DFT results

Crystal, System, Method, Remark, Smallest-magnitude principal value of the ¹⁷⁷Hf hyperfine tensor [MHz], Intermediate-magnitude principal value of the ¹⁷⁷Hf hyperfine tensor [MHz], ¹⁷⁷Hf A-tensor eigenvalue of largest magnitude [MHz]
monoclinic hafnia, "Sn–C defect pair (Sn_Hf–C_O), charge -1, spin 1/2, on the O site with 4 Hf at a mean 2.20 Å, about C1 symmetry, nucleus: Hf with 6 O at 2.03 to 2.28 Å and 1 C at 2.24 Å, 2.24 Å from the atom with the most spin", HSE06, this charge is never the stable one; the isotropic part lacks core polarization, 56.2, 58.4, 81.5